C2 Fe1 Y2 [C2/m] by r²SCAN -> mean atomic volume 15.9 Å³ per atom
Cd1 Mg1 S1 Se1 [Pmn2$_1$] by PET-OMAD-S+D3(BJ) (machine-learned potential) -> mean atomic volume 24.5 Å³ per atom
As1 Ni2 P1 Yb1 [Fmm2] by HISS -> mean atomic volume 14.7 Å³ per atom
YPdAs [P63mc] by r²SCAN -> mean atomic volume 20.0 Å³ per atom
Al1 Au2 Ti5 [I4/mmm] by r²SCAN -> mean atomic volume 16.7 Å³ per atom
ordered InP$_{0.8}$Sb$_{0.2}$ [Cm] by r2SCAN+D3(BJ)-ATM -> mean atomic volume 27.1 Å³ per atom
Co1 Cu6 Pd5 Sn4 [Fmmm] by PET-OMat-S (machine-learned potential) -> mean atomic volume 15.2 Å³ per atom
Sc3Ga4AlAs8 [Pm] by PBEsol -> mean atomic volume 24.8 Å³ per atom
Co5 Ge1 Mn6 [Cmmm] by PET-OMat-S (machine-learned potential) -> mean atomic volume 12.2 Å³ per atom
C3 La2 Mo2 [C2/m] by PBEsol -> mean atomic volume 16.0 Å³ per atom
Rb3NaAu2Bi2 [Pm] by r²SCAN -> mean atomic volume 36.6 Å³ per atom
Cd2 Hg3 S2 Te6 Zn3 [C2] by Stillinger-Weber (force field) -> mean atomic volume 29.3 Å³ per atom
Ge2 H6 K1 Rb1 [Pm] by HSE06 -> mean atomic volume 18.4 Å³ per atom
Ga2 Ge1 S1 [I$\bar{4}$2d] by optB88-vdW -> mean atomic volume 23.7 Å³ per atom
Al1 Ti2 Zn1 [P4/mmm] by PET-OMat-S (machine-learned potential) -> mean atomic volume 15.8 Å³ per atom
ordered Hf$_{0.5}$Zr$_{0.5}$Se$_3$ [P$\bar{1}$] by rVV10 -> mean atomic volume 24.6 Å³ per atom